Computed values

DFT (LDA) predicts that Mg₄NiRh [Cmmm, orthorhombic] has a lowest optical-branch frequency at the BZ center (negative for an imaginary mode) of 133.4 cm⁻¹. DFT (r2SCAN) gives ZnBiO₂I [I4mm, tetragonal] a lowest optical-branch frequency at the BZ center (negative for an imaginary mode) of 43.31 cm⁻¹. DFT (PBEsol) predicts that Rb₂PdAsP [P2₁/m, monoclinic] has a lowest optical-branch frequency at the BZ center (negative for an imaginary mode) of 48.10 cm⁻¹. r²SCAN+D3(BJ) predicts that AlSeCl7 [P1] (at 4 GPa) has a lowest optical-branch frequency at the BZ center (negative for an imaginary mode) of 63.74 cm⁻¹. HSEsol predicts that MgCdSTe [P3m1, trigonal] has a lowest optical-branch frequency at the BZ center (negative for an imaginary mode) of 40.07 cm⁻¹. DFT (r2SCAN) gives YCo₂Ge₂ [I4/mmm, tetragonal] ((001) biaxial strain, ε_∥ = +3%, ε_⊥ = 0) a lowest optical-branch frequency at the BZ center (negative for an imaginary mode) of 125.2 cm⁻¹. PET-OMat-S (machine-learned potential) predicts that TiV₆Ga [Amm2, orthorhombic] has a lowest optical-branch frequency at the BZ center (negative for an imaginary mode) of 106.1 cm⁻¹. DFT (r2SCAN) gives L12 Ni₃Mn (lattice parameters set to Ni₃Pd values) a lowest optical-branch frequency at the BZ center (negative for an imaginary mode) of 195.9 cm⁻¹.